1. rock-salt KS: PET-OMat-S (machine-learned potential) E − E(P-62m) 588.0 meV atom⁻¹
2. Cu5Hg (space group No. 38): HSE06 (remark: doubtful: it includes the strain energy of another functional's geometry) E − E(P-62m) 32.38 meV atom⁻¹
3. InCa2 (space group No. 63): HSE06 (remark: doubtful: it includes the strain energy of another functional's geometry) E − E(P-62m) 105.7 meV atom⁻¹
4. SnIrHf (space group No. 216): HSE06 (remark: doubtful: it includes the strain energy of another functional's geometry) E − E(P-62m) 10.14 meV atom⁻¹
5. Zn5Ag (space group No. 123): WC (remark: doubtful: it includes the strain energy of another functional's geometry) E − E(P-62m) 48.64 meV atom⁻¹
6. CaAs (space group P63/mmc), started as wurtzite: PET-MAD-S 1.6 (machine-learned potential) E − E(P-62m) 505.5 meV atom⁻¹
7. MnScGe (space group No. 139): r2SCAN+rVV10 (remark: doubtful: it includes the strain energy of another functional's geometry) E − E(P-62m) 42.80 meV atom⁻¹
8. InNiY (space group No. 12): MS0 (remark: doubtful: it includes the strain energy of another functional's geometry) E − E(P-62m) 25.74 meV atom⁻¹
9. RuHfGe (space group No. 46): HSE06 (remark: doubtful: it includes the strain energy of another functional's geometry) E − E(P-62m) -21.10 meV atom⁻¹
10. Ni5Li (space group No. 65): PBEsol+SOC (remark: doubtful: it includes the strain energy of another functional's geometry) E − E(P-62m) -0.71 meV atom⁻¹
11. BaSb (space group No. 194): PET-MAD-S 1.6 (machine-learned potential) E − E(P-62m) 361.5 meV atom⁻¹
12. NiCoAs (space group No. 129): HSE06 (remark: doubtful: it includes the strain energy of another functional's geometry) E − E(P-62m) -33.50 meV atom⁻¹